DFT results

crystal  space group  case  method  remark  mass-weighted displacement ΔQ between the charge states (+2/+1) [amu^½ Å]  largest displacement of an atom between the charge states (+2/+1) [Å]
4H-SiC  P63mc  interstitial Rh, net spin 1 μB at charge +2 and 2 μB at charge +1  DD-r2SCAN  the spin is unsure  1.19  0.08